DFT results

Task: estimate the r2SCAN result for BaO6RuSb (P312).
Answer: compression modulus 98 GPa

Q: What does r2SCAN give for Ce3GaS6 (Cmc2_1)?
A: The closest Ga–S contact distance is 2.28 Å and the closest Ce–S contact distance is 2.77 Å.